Simulation summary

r2SCAN+U+rVV10 predicts that PdMnO4 (C2/m) (evaluated at temperature T = 300 K) has a lattice thermal conductivity (a) of 44 W/(m K), a lattice thermal conductivity (b) of 200 W/(m K) and a lattice thermal conductivity (c) of 150 W/(m K). r2SCAN+rVV10 predicts that GeSbSe (Pnna) (at 300 K) has a lattice thermal conductivity (a) of 2.5 W/(m K), a lattice thermal conductivity (b) of 2.8 W/(m K) and a lattice thermal conductivity (c) of 0.56 W/(m K). r2SCAN+rVV10 predicts that KSnSb (P63mc) (at 600 K) has a lattice thermal conductivity (a) of 1.2 W/(m K), a lattice thermal conductivity (b) of 1.2 W/(m K) and a lattice thermal conductivity (c) of 0.76 W/(m K). DFT (r2SCAN) predicts that indium monoxide (I4/mmm) (evaluated at temperature T = 300 K) has a lattice thermal conductivity of 24 W/(m K), an isotopically pure lattice thermal conductivity of 24 W/(m K), a lattice thermal conductivity in 100 nm grains of 12 W/(m K), a lattice thermal diffusivity of 12 mm²/s, an isochoric heat capacity of 1.90 MJ/(m³ K) and a heat capacity weighted anharmonic linewidth percent of frequency of 1.9. DFT (r2SCAN) gives Mg5CaP4 (P-3m1) (evaluated at temperature T = 300 K) a lattice thermal conductivity (a) of 3.1 W/(m K), a lattice thermal conductivity (b) of 3.1 W/(m K) and a lattice thermal conductivity (c) of 2.8 W/(m K). r2SCAN+rVV10 gives SbAsTe3 (C2/m) (evaluated at temperature T = 300 K) a lattice thermal conductivity of 1.2 W/(m K), an isotopically pure lattice thermal conductivity of 1.2 W/(m K), a lattice thermal conductivity in 100 nm grains of 0.94 W/(m K), a lattice thermal diffusivity of 0.91 mm²/s, an isochoric heat capacity of 1.29 MJ/(m³ K) and a heat capacity weighted anharmonic linewidth percent of frequency of 3.6. r2SCAN+U predicts that calcium manganese pyrophosphate (P-1) (evaluated at temperature T = 600 K) has a lattice thermal conductivity of 1.6 W/(m K), an isotopically pure lattice thermal conductivity of 1.6 W/(m K), a lattice thermal conductivity in 100 nm grains of 1.5 W/(m K), a lattice thermal diffusivity of 0.51 mm²/s, an isochoric heat capacity of 3.03 MJ/(m³ K) and a heat capacity weighted anharmonic linewidth percent of frequency of 5.9. DFT (r2SCAN) predicts that Y3Se4O12F (P63) (evaluated at temperature T = 300 K) has a lattice thermal conductivity (a) of 0.94 W/(m K), a lattice thermal conductivity (b) of 0.94 W/(m K) and a lattice thermal conductivity (c) of 1.4 W/(m K). r2SCAN+U predicts that NiMg2F6 (P42/mnm) (evaluated at temperature T = 600 K) has a lattice thermal conductivity of 6.7 W/(m K), an isotopically pure lattice thermal conductivity of 6.7 W/(m K), a lattice thermal conductivity in 100 nm grains of 5.7 W/(m K), a lattice thermal diffusivity of 1.9 mm²/s, an isochoric heat capacity of 3.58 MJ/(m³ K) and a heat capacity weighted anharmonic linewidth percent of frequency of 3.2. DFT (r2SCAN) gives hexalithium uranate (R-3m) (evaluated at temperature T = 600 K) a lattice thermal conductivity (a) of 4.8 W/(m K), a lattice thermal conductivity (b) of 4.8 W/(m K) and a lattice thermal conductivity (c) of 4.8 W/(m K). DFT (r2SCAN) predicts that Mg3ZnS4 (P-43m) (at 600 K) has a lattice thermal conductivity of 8.0 W/(m K), an isotopically pure lattice thermal conductivity of 8.2 W/(m K), a lattice thermal conductivity in 100 nm grains of 5.2 W/(m K), a lattice thermal diffusivity of 4.4 mm²/s, an isochoric heat capacity of 1.83 MJ/(m³ K) and a heat capacity weighted anharmonic linewidth percent of frequency of 2.1. DFT (r2SCAN) predicts that rhombohedral aluminum carbide (evaluated at temperature T = 300 K) has a lattice thermal conductivity of 28 W/(m K), an isotopically pure lattice thermal conductivity of 29 W/(m K), a lattice thermal conductivity in 100 nm grains of 17 W/(m K), a lattice thermal diffusivity of 12 mm²/s, an isochoric heat capacity of 2.38 MJ/(m³ K) and a heat capacity weighted anharmonic linewidth percent of frequency of 1.2.